Simulation summary

Q: What does r2SCAN give for the (100) surface of BaNb2O6 (Pbam)?
A: The surface energy is 0.77 J/m2.